Calculated properties

We ran CCSD(T)//ωB97X-D3(BJ) on dissociative electron ionisation of an isolated HfCl2(NH2) molecule into HfCl2⁺, neutral NH2 and 2 outgoing electrons (remark: not checked against measurements) and found that its thermochemical threshold at 0 K is 12.09 eV.
We ran ωB97M-V/SMD//B3LYP-D4 with 12 explicit outer waters on the aqueous half-reaction [MoO2(OH)2(H2O)] + H⁺ + e⁻ ⇌ [MoO(OH)3(H2O)] (remark: the method's mean absolute error on like measurements is 0.19 V) and found that its standard reduction potential vs. SHE is 0.40 V.
When a Ta atom (in Cl4H5HfN3Ta; bonded to 2 N and 4 Cl) of the adsorbed product of the step Hf-N-H* + TaCl5 → Hf-N-TaCl4* + HCl (earlier: HfCl4 binds at N-H and loses Cl as HCl, then NH3 replaces the grafted group's Cl with NH2, releasing HCl (three times)) on β-Si3N4(0001) (6.0 NH2/nm², 6.0 NH/nm²) (surface concentration Γ = 0.67 nm⁻²) is calculated with r2SCAN ΔSCF on r2SCAN+rVV10 geometries (remark: not checked against measurements; the product may have lower forms; less sure for a transition metal in a compound), the EB(Ta 4f7/2) − EB(Ta 4f7/2 of Ta bonded to 5 Cl in gas-phase TaCl5) is -4.41 eV, the initial-state contribution to the tantalum 4f7/2 chemical shift from tantalum with 5 bonded chlorine neighbours in TaCl5 vapour is -3.31 eV and the Ta 4f7/2 BE shift due to final-state effects, referenced to Ta with 5 bonded Cl neighbors in TaCl5 vapor is -1.10 eV.
When tetrakis(dimethylamido)zirconium adsorbed on a full inhibitor layer of (dimethylamino)trimethylsilane (bound by SiMe3(NMe2) + H* → SiC3H9* + C2H7N; 3.0 per nm²) on hydroxylated m-ZrO2(-111) surface (4.5 bridging OH/nm²) (lateral cell area 1.33 nm², under 10 Pa of gas) is calculated with transition-state theory on HSE06-D3(BJ)//r2SCAN+rVV10 (remark: not checked against measurements; with estimated vibrations), the log₁₀ of the equilibrium fractional surface coverage of the undissociated molecule at 250 °C, reactions excluded is -8.2.
When Ti_Mg in MgO is calculated with HSE06 (remark: this method missed its lab check on levels), the free-to-bound emission linewidth at 300 K (electron capture in charge state +2) is 0.81 eV.
We ran r²SCAN on L12 Al3Lu(111) with a flat, clean surface (cell cross-section parallel to the surface: 120 Å²) (remark: not checked against measurements) and found that its fraction of reflected electrons with conserved in-plane wavevector is 1 and its probability of electron reflection into another band is 0.31.
We ran r2SCAN+rVV10 on r-TiO2 (rutile phase) ((101) film strained 50% of the way to the lattice of IrO2, space group P21/c, the ideal rutile cell's axes) (remark: not checked against measurements) and found that its lattice parameter a is 4.606 Å, its unit cell parameter b is 4.529 Å, its c-axis length is 2.955 Å, its cell volume per formula unit is 30.82 Å^3 and its maximum deviation of the cell angles from 90° is 0.2 degrees.
When the second intermediate in the aqueous cleavage of the Si-O bond of Si(OH)3-OB(OH)3⁻ (a cluster model of borosilicate glass) by HF with H3O⁺ (3 further explicit waters, etchant at 1 mol/L, its parts already together, associative path; at this point: adduct) is calculated with B3LYP-D4/C-PCM, the d(Si–O) for the bond to the leaving group is 1.616 Å, the silicon–fluorine distance in the new bond is 1.725 Å and the ∠(new ligand–central atom–leaving group) is 96 degrees.
We ran r2SCAN+rVV10 on rescaled r2SCAN geometries on the N–vacancy complex in Rh (space group Fm-3m, cubic) (N coordinated by 5 Rh, vacancy formation energy included, N referenced to gas-phase N2) (remark: not checked against measurements) and found that its solution energy E_sol excluding zero-point energy is 2.73 eV and its energy of solution corrected for zero-point vibrations using r2SCAN frequencies is 2.75 eV.
When I⁺ fragment ion production via e⁻ + RuO2I → RuO2 + I⁺ + 2e⁻ in the gas phase is calculated with B2GP-PLYP-D3(BJ)//ωB97X-D3(BJ) (remark: not checked against measurements; includes a large, rough spin-orbit shift), the thermochemical threshold at 0 K is 12.79 eV.
We ran harmonic transition-state theory on optB88-vdW//rev-vdW-DF2 on CH3CH(CH3)OH(ads) → CH3CH(CH2)OH(ads) + H(ads) on the Cu(111) surface (remark: the same calculation in rev-vdW-DF2 missed its lab check on barriers) and found that its decadic logarithm of the forward rate coefficient in s⁻¹ at 200 °C is -3.1, its decadic logarithm of the forward rate coefficient in s⁻¹ at 300 °C is -0.5, its decadic logarithm of the forward rate coefficient in s⁻¹ at 400 °C is 1.4, its log10 of the reverse reaction rate per site in s⁻¹ at unit coverages and 300 °C is 7.1 and its log10 of the reactive sticking probability at 300 °C is -11.6.
We ran RPBE on r2SCAN geometries on hafnium in place of an titanium atom in amorphous Ti42C17N41 (unweighted average over sites) (remark: not checked against measurements; a learned potential made the glass; sites were chosen for an easy hop of the host's atom) and found that its migration energy for exchange with a neighbouring Ti vacancy is 1.09 eV.
We ran CCSD(T)//PBE0-D3(BJ) on the gas-phase reaction Ge2H6 + HF → GeH2(GeH3)F + H2 (remark: not checked against measurements; the barrier from the reactants' complex may be much higher) and found that its one-step enthalpic barrier at 298 K, measured from the isolated reactants is 171.2 kJ/mol.
We ran HSE06 on an interstitial O2 molecule in amorphous In-Ga-Zn oxide (In:Ga:Zn = 1:3:2) (at a site beside a void where it rests at charge 0 as a triplet O2 molecule, with O bonded to no metal, and O bonded to no metal) (remark: a learned potential made the glass; not checked against measurements, and a related check on crystals missed; one site in one model) and found that its E_CBM - E(2-/0) is 0.89 eV, its E_CBM - E(-/0) is 0.62 eV and its E_CBM - E(2-/-) is 1.15 eV.
When Vac_Ga in GaInO4Zn (space group P2/m, monoclinic) (Ga and Zn ordered in rows, charge 0, spin 1/2, about C1 symmetry, nucleus: O with 1 Zn at 1.99 Å and 3 In at 2.15 to 2.18 Å, 2.8 Å from the atom with the most spin) is calculated with HSE06 (remark: the state is in doubt), the ¹⁷O isotropic hyperfine coupling constant is 3.30 MHz, the A_dip(¹⁷O) (A∥ = A_iso + 2A_dip) is -3.71 MHz, the ¹⁷O quadrupole coupling constant is -0.96 MHz, the quadrupole asymmetry parameter is 0.63, the net unpaired spin inside the atomic Voronoi polyhedron is 0.017 electrons and the atomic p spin population ρp (PAW sphere) is 0.015 electrons.
We ran RPBE//rev-vdW-DF2 on the reaction Ru(chd)(CO)3(g) + 6 AlH3(N(CH3)3)(g) → RuAl6(s) + C6H6(g) + 6 N(CH3)3(g) + 3 CO(g) + 10 H2(g) (chd: 1,3-cyclohexadiene) (remark: this method missed its lab check, putting depositions too far uphill) and found that its reaction energy from total electronic energies is -1.29 eV, its thermodynamic driving force as ΔG of reaction at 200 °C, each gas at 1 bar is -9.73 eV, its thermodynamic driving force as ΔG of reaction at 300 °C, each gas at 1 bar is -11.33 eV and its thermodynamic driving force as ΔG of reaction at 400 °C, each gas at 1 bar is -12.94 eV.